compound & symmetry & system & functional & ionization potential [eV] \\
\hline
TlCNS(010) surface & Pbcm, no. 57 & slab thickness = 10.0 Å & PBEsol & 5.6 \\